First-principles data

When Si-N bond breaking by acid hydrolysis (H3O⁺, aqueous) in the Si(OH)3-NHBH2 cluster model of SiBN (with 3 extra explicit water molecules and 1 M etchant, via an associative route) is calculated with ωB97M-V/SMD//B3LYP-D4 (remark: this method missed its lab check; probably too high, as the hydronium must stay beside the bond; ωB97M-V's Si-N barriers are far below those from measured etch rates), the Gibbs free energy barrier at 25 °C (largest rise from the reactants or any preceding minimum) is 91.2 kJ/mol, the lg(k/s⁻¹) per bond from Eyring theory at 25 °C and c(etchant) = 1 mol/L is -3.2 and the decimal logarithm of the second-order Eyring rate coefficient per bond in dm³ mol⁻¹ s⁻¹ at 25 °C and infinite dilution is -3.2.
When the wet-etch step in which H3PO4 in water breaks the Sn-O bond of the SnO2 cluster model Sn(OH)3-OSn(OH)3 (1 M etchant, 3 extra explicit solvent waters, competing path to the lowest found, bond from metal to incoming group forms first) is calculated with PBE0-D3(BJ)/SMD//B3LYP-D4 (remark: this method missed its lab check; the metal has fewer neighbors than in many solids, so may react far more easily than its film; the metal may hold too few waters; ωB97M-V's barriers on metals are below measured ones; forms with a further bridge, which can be much lower, were left out), the Gibbs free energy barrier at 25 °C (largest rise from the reactants or any preceding minimum) is 35.9 kJ/mol.
We ran r2SCAN-D4/SMD//B3LYP-D4 on Si–Br bond cleavage in SiH3-Br by F⁻ in aqueous solution (with 3 extra explicit water molecules and 1 M etchant, via an associative route) (remark: this method missed its lab check; rough, as its top isn't a saddle) and found that its Gibbs free energy barrier at 25 °C (largest rise from the reactants or any preceding minimum) is 29.5 kJ/mol and its lg(k/s⁻¹) per bond from Eyring theory at 25 °C and c(etchant) = 1 mol/L is 7.6.
When aqueous-phase scission of the germanium–silicon bond in Ge(SiH3)3-SiH3 (a molecular model for SiGe) by the OH⁻ ion (direct mechanism with no adduct intermediate, 3 additional explicit waters, etchant concentration 1 mol/L) is calculated with ωB97M-V/C-PCM//B3LYP-D4 (remark: this method missed its lab check; ωB97M-V's barriers for Ge and SiGe are far above those from measured etch rates), the Gibbs free energy barrier at 25 °C (largest rise from the reactants or any preceding minimum) is 130.2 kJ/mol and the lg(k/s⁻¹) per bond from Eyring theory at 25 °C and c(etchant) = 1 mol/L is -10.0.
When the reaction in which H3PO4 in water splits the Si–N bond of SiF-NH at one vertex of a Si4(NH)6 cage mimicking silicon nitride (all other vertices bearing H) (with 3 extra explicit water molecules and 1 M etchant, via an associative route) is calculated with r2SCAN-D4/SMD//B3LYP-D4 (remark: this method missed its lab check; ωB97M-V's Si-N barriers are far below those from measured etch rates), the Gibbs free energy barrier at 25 °C (largest rise from the reactants or any preceding minimum) is 24.2 kJ/mol and the lg(k/s⁻¹) per bond from Eyring theory at 25 °C and c(etchant) = 1 mol/L is 8.6.
We ran ωB97M-V/SMD//B3LYP-D4 on the acidic hydrolysis of Ge(OH)3-Cl with H3O⁺ in aqueous solution (Ge–Cl bond scission) (with 3 extra explicit water molecules and 1 M etchant, via an associative route) (remark: this method missed its lab check; probably too high, as the hydronium must stay beside the bond) and found that its Gibbs free energy barrier at 25 °C (largest rise from the reactants or any preceding minimum) is 77.4 kJ/mol, its lg(k/s⁻¹) per bond from Eyring theory at 25 °C and c(etchant) = 1 mol/L is -0.8 and its decimal logarithm of the second-order Eyring rate coefficient per bond in dm³ mol⁻¹ s⁻¹ at 25 °C and infinite dilution is -0.8.
When the aqueous cleavage of the Si-O bond of Si(OH)2-O in the ring Si(OH)2O(SiH2O) (a cluster model of strained SiO2) by water (competing associative path, not the lowest found, 3 extra explicit waters, pure water) is calculated with PBE0-D3(BJ)/SMD//B3LYP-D4 (remark: this method missed its lab check), the Gibbs free energy barrier at 25 °C (largest rise from the reactants or any preceding minimum) is 27.6 kJ/mol.
We ran ωB97M-V/SMD//B3LYP-D4 on the aqueous cleavage of the Si-C bond of Si(OH)3-CH2Cl (a cluster model of a low-k film, as made or after a plasma) by acid hydrolysis with H3O⁺ (direct mechanism with no adduct intermediate, 3 additional explicit waters, etchant concentration 1 mol/L) (remark: this method missed its lab check; probably too high, as the hydronium must stay beside the bond) and found that its Gibbs free energy barrier at 25 °C (largest rise from the reactants or any preceding minimum) is 195.9 kJ/mol, its lg(k/s⁻¹) per bond from Eyring theory at 25 °C and c(etchant) = 1 mol/L is -21.5 and its decimal logarithm of the second-order Eyring rate coefficient per bond in dm³ mol⁻¹ s⁻¹ at 25 °C and infinite dilution is -21.5.
When Ga-N bond breaking by acid hydrolysis (H3O⁺, aqueous) in the Ga(OH)2(H2O)-NH2 cluster model of GaN (hydrolysis in 1 M etchant with 3 extra explicit solvent waters) is calculated with r2SCAN-D4/SMD//B3LYP-D4 (remark: this method missed its lab check; the metal has fewer neighbors than in many solids, so may react far more easily than its film; the metal may hold too few waters; ωB97M-V's barriers on metals are below measured ones), the Gibbs free energy barrier at 25 °C (largest rise from the reactants or any preceding minimum) is 40.6 kJ/mol and the lg(k/s⁻¹) per bond from Eyring theory at 25 °C and c(etchant) = 1 mol/L is 5.7.
We ran ωB97M-V/C-PCM//B3LYP-D4 on the aqueous cleavage of the In-O bond of In(OH)2(H2O)-OZn(OH)(H2O)2 (a cluster model of an oxide of In, Ga, Zn or Sn, such as IGZO or ITO) by HF2⁻ (3 added explicit waters, c(etchant) = 1 mol/L, via initial addition of the new group to the metal) (remark: this method missed its lab check; the metal has fewer neighbors than in many solids, so may react far more easily than its film; the metal may hold too few waters; ωB97M-V's barriers on metals are below measured ones; forms with a further bridge, which can be much lower, were left out) and found that its Gibbs free energy barrier at 25 °C (largest rise from the reactants or any preceding minimum) is 36.2 kJ/mol and its lg(k/s⁻¹) per bond from Eyring theory at 25 °C and c(etchant) = 1 mol/L is 6.5.
We ran r2SCAN-D4/SMD//B3LYP-D4 on the aqueous cleavage of the Ge-H bond of Ge(SiH3)(OH)2-H (a cluster model of SiGe) by OH⁻ (3 further explicit waters, etchant at 1 mol/L, associative path) (remark: this method missed its lab check; ωB97M-V's barriers for Ge and SiGe are far above those from measured etch rates) and found that its Gibbs free energy barrier at 25 °C (largest rise from the reactants or any preceding minimum) is 75.3 kJ/mol and its lg(k/s⁻¹) per bond from Eyring theory at 25 °C and c(etchant) = 1 mol/L is -0.4.
We ran r2SCAN-D4/SMD//B3LYP-D4 on the cleavage of the Ge–O bond by aqueous F⁻ in the Ge(OGeH3)(OH)2-OGeH3 cluster model of GeO2 (3 additional explicit water molecules, 1 M etchant, associative pathway, not the lowest path found) (remark: this method missed its lab check) and found that its Gibbs free energy barrier at 25 °C (largest rise from the reactants or any preceding minimum) is 58.6 kJ/mol.
When the aqueous cleavage of the Si-H bond of Si(OSiH3)3-H (a cluster model of silicon's native oxide) by two HF (3 extra explicit H2O, [preassociated etchant] = 1 M, associative mechanism) is calculated with r2SCAN-D4/SMD//B3LYP-D4 (remark: this method missed its lab check), the Gibbs free energy barrier at 25 °C (largest rise from the reactants or any preceding minimum) is 74.9 kJ/mol and the per-bond log10 TST rate (rate in s⁻¹) for 1 M preassociated etchant at T = 25 °C is -0.3.
When the aqueous cleavage of the Hf-O bond of Hf(OH)3-OTi(OH)3 (a cluster model of doped or mixed HfO2) by F⁻ (3 added explicit waters, c(etchant) = 1 mol/L, via initial addition of the new group to the metal) is calculated with ωB97M-V/C-PCM//B3LYP-D4 (remark: this method missed its lab check; the metal has fewer neighbors than in many solids, so may react far more easily than its film; the metal may hold too few waters; ωB97M-V's barriers on metals are below measured ones; forms with a further bridge, which can be much lower, were left out), the Gibbs free energy barrier at 25 °C (largest rise from the reactants or any preceding minimum) is 74.1 kJ/mol and the lg(k/s⁻¹) per bond from Eyring theory at 25 °C and c(etchant) = 1 mol/L is -0.2.
We ran ωB97M-V/C-PCM//B3LYP-D4 on the wet-etch step in which HCl in water breaks the Al-Sb bond of the AlSb cluster model Al(OH)2(H2O)-SbH2 (3 additional explicit water molecules, 1 M preassociated etchant, direct pathway without an adduct, not the lowest pathway found) (remark: this method missed its lab check; the metal has fewer neighbors than in many solids, so may react far more easily than its film; the metal may hold too few waters; ωB97M-V's barriers on metals are below measured ones) and found that its Gibbs free energy barrier at 25 °C (largest rise from the reactants or any preceding minimum) is 69.7 kJ/mol.
When the cleavage of the Si–O bond by aqueous F⁻ in the Si(OH)3-OSiF3 cluster model of SiO2 (with 3 extra explicit water molecules and 1 M etchant, via an associative route) is calculated with LC-ωPBE-D3(BJ)/SMD//B3LYP-D4 (remark: this method missed its lab check), the Gibbs free energy barrier at 25 °C (largest rise from the reactants or any preceding minimum) is 34.9 kJ/mol and the lg(k/s⁻¹) per bond from Eyring theory at 25 °C and c(etchant) = 1 mol/L is 6.7.
When the Si–N scission reaction between F⁻ and a water-solvated silicon nitride cluster (Si(NH2)(OH)2-NH2) (with 3 extra explicit water molecules and 1 M etchant, via an associative route) is calculated with ωB97M-V/SMD//B3LYP-D4 (remark: this method missed its lab check; ωB97M-V's Si-N barriers are far below those from measured etch rates), the Gibbs free energy barrier at 25 °C (largest rise from the reactants or any preceding minimum) is 58.7 kJ/mol, the lg(k/s⁻¹) per bond from Eyring theory at 25 °C and c(etchant) = 1 mol/L is 2.5 and the decimal logarithm of the second-order Eyring rate coefficient per bond in dm³ mol⁻¹ s⁻¹ at 25 °C and infinite dilution is 2.5.
We ran LC-ωPBE-D3(BJ)/SMD//B3LYP-D4 on the aqueous cleavage of the Si-H bond of Si(OSiH3)3-H (a cluster model of silicon's native oxide) by F⁻ (with 3 extra explicit water molecules and 1 M etchant, via an associative route) (remark: this method missed its lab check) and found that its Gibbs free energy barrier at 25 °C (largest rise from the reactants or any preceding minimum) is 85.4 kJ/mol and its lg(k/s⁻¹) per bond from Eyring theory at 25 °C and c(etchant) = 1 mol/L is -2.2.
We ran r2SCAN-D4/SMD//B3LYP-D4 on the aqueous cleavage of the Si-Ge bond of SiH(OH)2-GeH3 (a cluster model of SiGe) by water (3 further explicit waters, in pure water, a second alternative to the lowest path found, associative path) (remark: this method missed its lab check; ωB97M-V's barriers for Ge and SiGe are far above those from measured etch rates) and found that its Gibbs free energy barrier at 25 °C (largest rise from the reactants or any preceding minimum) is 74.2 kJ/mol.
When acid hydrolysis of the Si–N bond in the silicon nitride cluster model Si(NH2)F2-NH2 by H3O⁺ in aqueous solution (3 additional explicit water molecules, 1 M etchant, associative pathway, not the lowest path found) is calculated with ωB97M-V/C-PCM//B3LYP-D4 (remark: this method missed its lab check; rough, as a constrained structure stands in for a saddle; ωB97M-V's Si-N barriers are far below those from measured etch rates), the Gibbs free energy barrier at 25 °C (largest rise from the reactants or any preceding minimum) is 65.4 kJ/mol.
When the aqueous cleavage of the Si-O bond of Si(OH)3-OSn(OH)3 (a cluster model of a silicate of Sn) by F⁻ (3 further explicit waters, etchant at 1 mol/L, associative path) is calculated with PBE0-D3(BJ)/SMD//B3LYP-D4 (remark: this method missed its lab check; the metal has fewer neighbors than in many solids, so may react far more easily than its film; the metal may hold too few waters; forms with a further bridge, which can be much lower, were left out), the Gibbs free energy barrier at 25 °C (largest rise from the reactants or any preceding minimum) is 61.0 kJ/mol and the lg(k/s⁻¹) per bond from Eyring theory at 25 °C and c(etchant) = 1 mol/L is 2.1.
We ran PBE0-D3(BJ)/SMD//B3LYP-D4 on the Si–O cleavage reaction of SiH3-OH with HF2⁻ (solvent: water) (3 additional explicit water molecules, 1 M etchant, associative pathway, not the lowest path found) (remark: this method missed its lab check; rough, as a constrained structure stands in for a saddle) and found that its Gibbs free energy barrier at 25 °C (largest rise from the reactants or any preceding minimum) is 69.3 kJ/mol.
We ran ωB97M-V/C-PCM//B3LYP-D4 on OH⁻-induced Si–Si cleavage of SiHF2-SiH3 in water (cluster model for Si) (3 additional explicit water molecules, 1 M etchant, associative pathway, not the lowest path found) (remark: this method missed its lab check; rough, as a constrained structure stands in for a saddle) and found that its Gibbs free energy barrier at 25 °C (largest rise from the reactants or any preceding minimum) is 47.2 kJ/mol.
When Si–N bond cleavage by aqueous OH⁻ in the silicon nitride cluster model Si(NH2)3-N(SiH3)2 (with 3 extra explicit water molecules and 1 M etchant, via an associative route) is calculated with ωB97M-V/SMD//B3LYP-D4 (remark: this method missed its lab check; ωB97M-V's Si-N barriers are far below those from measured etch rates), the Gibbs free energy barrier at 25 °C (largest rise from the reactants or any preceding minimum) is 60.8 kJ/mol, the lg(k/s⁻¹) per bond from Eyring theory at 25 °C and c(etchant) = 1 mol/L is 2.1 and the decimal logarithm of the second-order Eyring rate coefficient per bond in dm³ mol⁻¹ s⁻¹ at 25 °C and infinite dilution is 2.1.
We ran ωB97M-V/SMD//B3LYP-D4 on the Si-Ge oxidation reaction of SiH2F-GeH3 (a molecular model of SiGe) with aqueous peroxyacetic acid (explicit solvation by 3 extra waters, 1 molar etchant, oxidation in more than one elementary step) (remark: this method missed its lab check; ωB97M-V's barriers for Ge and SiGe are far above those from measured etch rates) and found that its Gibbs free energy barrier at 25 °C (largest rise from the reactants or any preceding minimum) is 73.2 kJ/mol, its lg(k/s⁻¹) per bond from Eyring theory at 25 °C and c(etchant) = 1 mol/L is 0.0 and its decimal logarithm of the second-order Eyring rate coefficient per bond in dm³ mol⁻¹ s⁻¹ at 25 °C and infinite dilution is 0.0.
We ran ωB97M-V/SMD//B3LYP-D4 on aqueous-phase scission of the silicon–oxygen bond in Si(OH)3-OSi(OH)3 (a molecular model for SiO2) by the OH⁻ ion (with 4 extra explicit water molecules and 1 M etchant, via an associative route) (remark: this method missed its lab check) and found that its Gibbs free energy barrier at 25 °C (largest rise from the reactants or any preceding minimum) is 65.3 kJ/mol, its lg(k/s⁻¹) per bond from Eyring theory at 25 °C and c(etchant) = 1 mol/L is 1.3 and its decimal logarithm of the second-order Eyring rate coefficient per bond in dm³ mol⁻¹ s⁻¹ at 25 °C and infinite dilution is 8.0.
When the breaking of the Ge-Si bond in a cluster model of SiGe, Ge(SiH3)(OH)2-SiH3, by HF with H3O⁺ participation in the aqueous phase (1 M pre-complexed etchant, +3 explicit H2O, associative route, alternative to the lowest route found) is calculated with r2SCAN-D4/SMD//B3LYP-D4 (remark: this method missed its lab check; ωB97M-V's barriers for Ge and SiGe are far above those from measured etch rates), the Gibbs free energy barrier at 25 °C (largest rise from the reactants or any preceding minimum) is 157.4 kJ/mol.
We ran ωB97M-V/SMD//B3LYP-D4 on the aqueous cleavage of the Si-N bond of Si(SiH3)2(NH2)-NHSiH3 (a cluster model of silicon-rich nitride) by acid hydrolysis with H3O⁺ (with 3 extra explicit water molecules and 1 M etchant, via an associative route) (remark: this method missed its lab check; ωB97M-V's Si-N barriers are far below those from measured etch rates) and found that its Gibbs free energy barrier at 25 °C (largest rise from the reactants or any preceding minimum) is 31.3 kJ/mol, its lg(k/s⁻¹) per bond from Eyring theory at 25 °C and c(etchant) = 1 mol/L is 7.3 and its decimal logarithm of the second-order Eyring rate coefficient per bond in dm³ mol⁻¹ s⁻¹ at 25 °C and infinite dilution is 8.7.
When aqueous-phase scission of the germanium–oxygen bond in GeCl2(OH)-OGeH3 (a molecular model for GeO2) by the OH⁻ ion (with 3 extra explicit water molecules and 1 M etchant, via an associative route) is calculated with ωB97M-V/SMD//B3LYP-D4 (remark: this method missed its lab check), the Gibbs free energy barrier at 25 °C (largest rise from the reactants or any preceding minimum) is 57.5 kJ/mol and the lg(k/s⁻¹) per bond from Eyring theory at 25 °C and c(etchant) = 1 mol/L is 2.7.
When the aqueous cleavage of the Si-Si bond of Si(SiH3)2(OH)-SiH3 (a cluster model of silicon) by water (helped by ethylenediamine) (3 further explicit waters, etchant at 1 mol/L, associative path) is calculated with ωB97M-V/C-PCM//B3LYP-D4 (remark: this method missed its lab check), the Gibbs free energy barrier at 25 °C (largest rise from the reactants or any preceding minimum) is 49.0 kJ/mol and the lg(k/s⁻¹) per bond from Eyring theory at 25 °C and c(etchant) = 1 mol/L is 4.2.
We ran ωB97M-V/SMD//B3LYP-D4 on the aqueous cleavage of the Si-O bond of Si(OH)3-OGa(OH)2(H2O) (a cluster model of a silicate of Ga) by HF2⁻ (3 further explicit waters, etchant at 1 mol/L, associative path) (remark: this method missed its lab check; the metal has fewer neighbors than in many solids, so may react far more easily than its film; the metal may hold too few waters; forms with a further bridge, which can be much lower, were left out) and found that its Gibbs free energy barrier at 25 °C (largest rise from the reactants or any preceding minimum) is 37.4 kJ/mol and its lg(k/s⁻¹) per bond from Eyring theory at 25 °C and c(etchant) = 1 mol/L is 6.2.
When aq. HO2⁻ oxidation of Si(OH)3-SiH3 (Si-Si bond, Si cluster model) (1 M etchant solution, multistep oxidation mechanism, no additional H₂O modeled explicitly) is calculated with ωB97M-V/SMD//B3LYP-D4 (remark: this method missed its lab check; with so few waters the separated reactants lie too high, so the etchant seems too reactive), the Gibbs free energy barrier at 25 °C (largest rise from the reactants or any preceding minimum) is 30.8 kJ/mol and the lg(k/s⁻¹) per bond from Eyring theory at 25 °C and c(etchant) = 1 mol/L is 7.4.